{"compound": "Cmcm Gd3NbO7(100) on C2/m SrBi2O4(100)", "method": "r2SCAN+rVV10", "ideal work of separation [J/m²]": 0.789, "closest atomic contact across the interface [Å]": 2.25, "interface dipole potential [eV]": -0.0931}
{"compound": "tetragonal CuInS2(103) with a tetragonal ZnGa2S4(100) overlayer", "method": "r2SCAN+rVV10", "ideal work of separation [J/m²]": 0.648, "closest atomic contact across the interface [Å]": 2.21, "interface dipole potential [eV]": 0.635}